Computed values

When Cu2SnSb (P-6m2) is calculated with vdW-DF2, the average DOS within approximately ±0.2 eV of the Fermi level is 0.444 states/eV per atom.
We ran DFT-r2SCAN on tetragonal Fe8Ag (#139) and found that its average DOS within approximately ±0.2 eV of the Fermi level is 0.636 states/eV per atom, its near-E_F spin polarization is -60.15 % and its maximum site-projected spin moment is 2.740 Bohr magnetons.
We ran r²SCAN+rVV10 on trigonal Fe2Ga2Te5 (#164) (remark: not the ground state) and found that its average DOS within approximately ±0.2 eV of the Fermi level is 0.675 states/eV per atom, its near-E_F spin polarization is -63.20 % and its maximum site-projected spin moment is 3.353 Bohr magnetons.
We ran DFT-r2SCAN on cubic WAg (#221) (at p = 12 GPa) and found that its average DOS within approximately ±0.2 eV of the Fermi level is 1.128 states/eV per atom and its ⟨v_F⟩ is 4.122 10⁵ m/s.